Q: What does r2SCAN give for CdGa4ON4 [Cmc21]?
A: The volume per atom is 12.2 Å³ per atom.

Task: estimate the r2SCAN+rVV10 result for Hg<sub>3</sub>In<sub>6</sub>P<sub>7</sub>Se<sub>2</sub> [Imm2, orthorhombic].
Answer: volume per atom 26.1 Å³ per atom